{"compound": "clean (100)-oriented TiN surface", "system": "C atom (bonded to 3 H and C; one of 2 alike) of intact adsorbed AlMe2(OiPr), 0.86 nm⁻² coverage", "method": "RPBE ΔSCF on r2SCAN+rVV10 geometries", "remark": "not checked against measurements; the hole is probably overscreened in this small cell", "core-level C 1s binding-energy shift (relative to C bonded to 3 H and C in gaseous AlMe2(OiPr), after adding the adsorbate-free surface's work function) [eV]": -1.69}
{"compound": "bare Mo(110)", "system": "C atom (in C4F4; bonded to C and F, and to 3 Mo of the surface) of reacted hexafluorobutadiene (split into C4F4 (on Mo) and 2 × F (on Mo)), coverage 0.89 per nm²", "method": "r2SCAN ΔSCF on r2SCAN+rVV10 geometries", "remark": "not checked against measurements; other products may be lower", "C 1s binding energy shift with respect to C bound to 2 F and another C in gaseous C4F6 (adsorbate-free surface's work function added) [eV]": -6.18, "initial-state C 1s CLS vs C bonded to 2 F and C in C4F6(g), with the adsorbate-free surface work function Φ added [eV]": -2.60, "core-hole relaxation part of the work-function-corrected ΔEB(C 1s) w.r.t. C attached to 2 F and C in gas-phase C4F6 (adsorbate-free surface's φ added) [eV]": -3.58}
{"compound": "hydroxylated m-HfO2(-111) with terminal and bridging OH coverages of 2.3 and 2.3 nm⁻²", "system": "C atom (in C7H11HfN; bonded to 3 H and N; one of 2 alike) of the adsorbed product of the step O-H* + O-Hf(C5H5)(NMe2)2* → (O)2Hf(C5H5)(NMe2)* + HNMe2 (earlier: HfCp(NMe2)3 binds at O-H and loses NMe2 as HNMe2), 0.76 nm⁻² coverage", "method": "HSE06 ΔSCF on r2SCAN+rVV10 geometries", "remark": "not checked against measurements; the product may have lower forms", "C 1s core-level shift (CLS) from the C site with 3 H and one N as bonded neighbors in gas-phase Hf(C5H5)(NMe2)3 [eV]": -0.36}
{"compound": "bare Ru(0001)", "system": "C atom (bonded to H, 2 C and Hf; one of 5 alike) of intact adsorbed HfCp2Me2, coverage 0.99 per nm²", "method": "RPBE ΔSCF on r2SCAN+rVV10 geometries", "remark": "not checked against measurements; at best metastable, as a reacted form is lower; a charge-transfer final state, so the main line may lie higher", "core-level C 1s binding-energy shift (relative to C bonded to H, 2 C and Hf in gaseous HfCp2Me2, after adding the adsorbate-free surface's work function) [eV]": -0.01}
{"compound": "clean C54-TiSi2(001)", "system": "C atom (in C3H9Pt; bonded to 3 H and Pt, and to Ti of the surface; one of 2 alike) of reacted Pt(MeCp)Me3 (split into C3H9Pt (on Si and Ti) and C6H7 (on Ti)), 0.64 nm⁻² coverage", "method": "PBEsol ΔSCF on r2SCAN+rVV10 geometries", "remark": "not checked against measurements; the thin slab distorts; the surface is metastable, as it has a lower form; other products may be lower", "C 1s core-level shift with respect to C bound to 3 H and Pt in gaseous Pt(MeCp)Me3 after adding the adsorbate-free surface's work function [eV]": -1.11}
{"compound": "pristine CoSi2(111) terminated by a complete Si–Co–Si triple layer", "system": "C atom (bonded to 3 H, and to Si of the surface) of intact adsorbed CH3, 0.91 nm⁻² coverage", "method": "PBEsol ΔSCF on r2SCAN+rVV10 geometries", "remark": "not checked against measurements", "EB(C 1s) + Φ(adsorbate-free surface) − EB(C 1s of C bonded to 4 H in gas-phase CH4) [eV]": -2.35}
{"compound": "bare a-InGaZnO4 surface", "system": "C atom (bonded to 2 O, and to O of the surface) of intact adsorbed CO2, 0.86 nm⁻² coverage", "method": "HSE06 ΔSCF on r2SCAN+rVV10 geometries", "remark": "not checked against measurements; one small patch, and a learned potential made the glass; a bond of the surface opens; less sure, as electrons probably drifted into a level that the hole pulls down", "EB(C 1s) − EB(C 1s of C bonded to 2 O in gas-phase CO2) [eV]": -1.82}
{"compound": "Cl-covered Si(100)-p(2×1) with all dimers doubly occupied (one Cl per dimer Si)", "system": "C atom (in C6H10; bonded to 3 H and C; one of 2 alike) of reacted 3-hexyne (turned into C6H10Cl (with Cl from the slab, on Si)), 0.85 nm⁻² coverage", "method": "r2SCAN ΔSCF on r2SCAN+rVV10 geometries", "remark": "not checked against measurements; other products may be lower", "core-level C 1s binding-energy shift (relative to C bonded to 3 H and C in gaseous hexyne) [eV]": -0.71, "initial-state part of the C 1s shift (relative to C bonded to 3 H and C in gaseous hexyne) [eV]": 0.73, "final-state (screening) part of the C 1s shift (relative to C bonded to 3 H and C in gaseous hexyne) [eV]": -1.44}
{"compound": "pristine Ir(111)", "system": "C atom (in C3H9Si; bonded to 3 H and Si; one of 3 alike) of reacted SiHMe3 (split into C3H9Si (on Ir) and H (on Ir)), 0.98 nm⁻² coverage", "method": "RPBE ΔSCF on r2SCAN+rVV10 geometries", "remark": "not checked against measurements; other products may be lower", "core-level C 1s binding-energy shift (relative to C bonded to 3 H and Si in gaseous SiHMe3, after adding the adsorbate-free surface's work function) [eV]": -1.51}
{"compound": "SiO2 on the (0001) and (000-1) surfaces of 4H-SiC", "system": "C atom (bonded to 4 Si at 1.79 to 1.86 Å; 2.7 Å from the defect's centre; 1.6 Å into the 4H-SiC from the interface at the Si face (0001) of 4H-SiC) at interstitial H (charge 0; spin moment 1 μB; 0.6 Å into the amorphous SiO2 from the interface at the Si face (0001) of 4H-SiC) in a stack", "method": "HSE06 ΔSCF", "remark": "atoms' shifts narrowly missed their lab check; one small model of the interface; the mean of any spin-split line", "C 1s CLS vs. the same atom with the defect absent [eV]": 0.65}
{"compound": "pristine Rh(111)", "system": "C atom (bonded to 2 H, C and S) of intact adsorbed BuSH, 1.01 nm⁻² coverage", "method": "PBEsol ΔSCF on r2SCAN+rVV10 geometries", "remark": "not checked against measurements; at best metastable, as a reacted form is lower", "core-level C 1s binding-energy shift (relative to C bonded to 2 H, C and S in gaseous BuSH, after adding the adsorbate-free surface's work function) [eV]": -1.06}
{"compound": "pristine Co(0001)", "system": "C atom (in C7H10Pt; bonded to 3 H and C) of reacted Pt(MeCp)Me3 (split into C7H10Pt (on Co) and 2 × CH3 (on Co)), 1.19 nm⁻² coverage", "method": "PBEsol ΔSCF on r2SCAN+rVV10 geometries", "remark": "not checked against measurements; other products may be lower; the hole is probably overscreened in this small cell; a charge-transfer final state, so the main line may lie higher", "core-level C 1s binding-energy shift (relative to C bonded to 3 H and C in gaseous Pt(MeCp)Me3, after adding the adsorbate-free surface's work function) [eV]": -0.52}
{"compound": "hydroxylated α-Al2O3(0001), with 15.3 bridging OH per nm²", "system": "C atom (in C2H6AlO; bonded to 3 H and C) of the adsorbed product of the step O-AlEt2* + H2O → O-AlEt(OH)* + C2H6 (earlier: AlEt3 monomer binds at O-H and loses Et as C2H6), coverage 0.73 per nm²", "method": "r2SCAN ΔSCF on r2SCAN+rVV10 geometries", "remark": "not checked against measurements; the product may have lower forms", "C 1s core-level shift with respect to C bound to 3 H and one C in gas-phase triethylaluminum [eV]": -1.42, "initial-state part of the C 1s shift (relative to C bonded to 3 H and C in gaseous AlEt3) [eV]": -0.64, "final-state (screening) part of the C 1s shift (relative to C bonded to 3 H and C in gaseous AlEt3) [eV]": -0.78}
{"compound": "hydroxylated hexagonal La2O3(0001), with 10.0 OH per nm²", "system": "C atom (in C9H17N2Zr; bonded to 3 H and N; one of 4 alike) of the adsorbed product of the step O-H* + ZrCp(NMe2)3 → O-Zr(C5H5)(NMe2)2* + HNMe2, coverage 0.83 per nm²", "method": "r2SCAN ΔSCF on r2SCAN+rVV10 geometries", "remark": "not checked against measurements; one of several forms of this termination; the surface is metastable, as it has a lower form; the product may have lower forms; a little less sure, as it converged slowly", "C 1s XPS peak shift on the binding-energy scale, referenced to the C site bonded to 3 H and N in the gas-phase ZrCp(NMe2)3 precursor [eV]": -1.77, "final-state (screening) part of the C 1s shift (relative to C bonded to 3 H and N in gaseous ZrCp(NMe2)3) [eV]": -1.08}
{"compound": "amorphous SiO2 with 4.1 OH per nm²", "system": "C atom (in C9H24HfN3; bonded to 3 H and C; one of 3 alike) of the adsorbed product of the step O-H* + Hf(NEtMe)4 → O-Hf(NEtMe)3* + HNEtMe, coverage 0.69 per nm²", "method": "PBEsol ΔSCF on r2SCAN+rVV10 geometries", "remark": "not checked against measurements; one small patch, and a learned potential made the glass; the surface is metastable, as it has a lower form; the product may have lower forms", "carbon 1s core-electron binding energy shift (ΔCEBE) from the C site with 3 H and one C as bonded neighbours in an isolated TEMAH molecule [eV]": 0.11}
{"compound": "(100)-oriented Si0.5Ge0.5 in the 2×1 dimer reconstruction with one chemisorbed H at every dimer atom", "system": "C atom (in C12H15Ru; bonded to 2 H and 2 C; one of 2 alike) of reacted (benzene)(1,3-cyclohexadiene)ruthenium (turned into C12H15Ru (with H from the slab, on Si)), 0.82 nm⁻² coverage", "method": "r2SCAN ΔSCF on r2SCAN+rVV10 geometries", "remark": "not checked against measurements; one random arrangement of the alloy; other products may be lower", "core-level C 1s binding-energy shift (relative to C bonded to 2 H and 2 C in gaseous Ru(C6H6)(chd)) [eV]": -0.03, "initial-state part of the C 1s shift (relative to C bonded to 2 H and 2 C in gaseous Ru(C6H6)(chd)) [eV]": 1.30, "final-state (screening) part of the C 1s shift (relative to C bonded to 2 H and 2 C in gaseous Ru(C6H6)(chd)) [eV]": -1.33}